formula	case	theory	remark	result
slab model of the monoclinic ZrO2 (011) surface (P21/c, free-standing, 8 cation layers)	2 N substituted for 3 O, 1× per 38 Å² surface cell on each side	one-shot HSE06 on r2SCAN+rVV10 orbitals and geometries	not checked against measurements; the k-mesh can miss a band edge	electron affinity from the bulk CBM, averaged over both surfaces 1.25 eV
a free-standing (-111) film of 5 cation layers cut from monoclinic (P21/c) HfO2	with 3 HCl taken up on each face per 44 Å² cell	r2SCAN+rVV10	not checked against measurements; sensitive to the arrangement of H; the k-mesh can miss a band edge	electron affinity from the bulk CBM, averaged over both surfaces 4.15 eV
free-standing (110) slab of tetragonal (P42/nmc) Hf0.5Zr0.5O2 with 12 cation layers	Miller indices referred to a 3.6 × 3.6 × 5.2 Å cell, alternating Hf and Zr planes, clean surface	one-shot HSE06 on r2SCAN+rVV10 orbitals and geometries	not checked against measurements; it may have no barrier to the lower form; only metastable; the k-mesh can miss a band edge	bulk-based electron affinity of the surface with the higher vacuum level 2.84 eV; bulk-based EA of the surface with the lower E_vac 2.64 eV